Compound, Symmetry, Case, Functional, Result
InGaAl2O6, R3, +1% uniaxial strain along [0001], r2SCAN meta-GGA, volume per atom 9.8 Å³/atom
HfNb4C2N3, R-3m, -, DFT (PBE), mean density of states in a window of roughly ±0.2 eV centred on EF 0.412 states/eV per atom